[r2SCAN] Ta2Mo3 (#139): shear modulus G = 100 GPa, modulus of elasticity in tension = 264 GPa
[r2SCAN] W2Mn3Si (#194): shear modulus G = 157 GPa, modulus of elasticity in tension = 390 GPa
[r2SCAN+rVV10] K2Ge(OH)6 (#148): shear modulus G = 21 GPa, modulus of elasticity in tension = 54 GPa
[r2SCAN+rVV10] ilmenite potassium metaantimonate: shear modulus G = 38 GPa, modulus of elasticity in tension = 99 GPa
[r2SCAN] Mn5Si3-type Zr5Si3 (#193): shear modulus G = 88 GPa, modulus of elasticity in tension = 217 GPa; vs expt.: Young's modulus 220 GPa
[r2SCAN+U+rVV10] LiV(PO4)F (P-1): shear modulus G = 54 GPa, modulus of elasticity in tension = 136 GPa
[r2SCAN] CuRh2O4 (I41/amd): shear modulus G = 48 GPa, modulus of elasticity in tension = 132 GPa
[r2SCAN+rVV10] BaSnF6 (R-3): shear modulus G = 29 GPa, modulus of elasticity in tension = 74 GPa
[r2SCAN] Ti6Si2B (#189): shear modulus G = 112 GPa, modulus of elasticity in tension = 272 GPa
[r2SCAN] CaPt3Al2 (#191): shear modulus G = 81 GPa, modulus of elasticity in tension = 206 GPa
[r2SCAN] MnNi6Al (#225): shear modulus G = 98 GPa, modulus of elasticity in tension = 252 GPa
[r2SCAN] Zr5TiN6 (#193): shear modulus G = 174 GPa, modulus of elasticity in tension = 428 GPa
[r2SCAN] Y6Sb5Te (#12): shear modulus G = 41 GPa, modulus of elasticity in tension = 102 GPa
[r2SCAN] SrMg3GeN4 (#8): shear modulus G = 70 GPa, modulus of elasticity in tension = 175 GPa
[r2SCAN] MgIn2GeN4 (#121): shear modulus G = 70 GPa, modulus of elasticity in tension = 181 GPa
[r2SCAN] α-divanadium carbide: shear modulus G = 125 GPa, modulus of elasticity in tension = 323 GPa
[r2SCAN] CsN2 (#71): shear modulus G = 8 GPa, modulus of elasticity in tension = 21 GPa
[r2SCAN] sodium orthosilicate (#2): shear modulus G = 35 GPa, modulus of elasticity in tension = 89 GPa
[r2SCAN] NaMgRhH6 (#216): shear modulus G = 35 GPa, modulus of elasticity in tension = 87 GPa
[r2SCAN] PtCrO4 (#65): shear modulus G = 101 GPa, modulus of elasticity in tension = 267 GPa
[r2SCAN] Fe2BeSi (#139): shear modulus G = 112 GPa, modulus of elasticity in tension = 267 GPa
[r2SCAN] delta′-dititanium nitride: shear modulus G = 115 GPa, modulus of elasticity in tension = 287 GPa
[r2SCAN+U] Ni5SiO4(BO3)2 (#62): shear modulus G = 92 GPa, modulus of elasticity in tension = 239 GPa
[r2SCAN+rVV10] CaPbSe2 (P4/mmm): shear modulus G = 31 GPa, modulus of elasticity in tension = 79 GPa
[r2SCAN+rVV10] Cd3Se2S (#9): shear modulus G = 15 GPa, modulus of elasticity in tension = 41 GPa
[r2SCAN] ScGa7N8 (#8): shear modulus G = 95 GPa, modulus of elasticity in tension = 244 GPa
[r2SCAN+rVV10] K3Au3Bi2 (#166): shear modulus G = 11.8 GPa, modulus of elasticity in tension = 30.4 GPa
[r2SCAN] hexagonal YGaO3 (P63cm): shear modulus G = 80 GPa, modulus of elasticity in tension = 208 GPa
[r2SCAN+rVV10] CaCd2Sb2 (#164): shear modulus G = 23 GPa, modulus of elasticity in tension = 60 GPa
[r2SCAN+U+rVV10] CoAs2O6 (#162): shear modulus G = 90 GPa, modulus of elasticity in tension = 231 GPa
[r2SCAN] ZnMn2S4 (#227): shear modulus G = 17 GPa, modulus of elasticity in tension = 47 GPa
[r2SCAN] kurgantaite (SrCaB5O9Cl·H2O): shear modulus G = 51 GPa, modulus of elasticity in tension = 128 GPa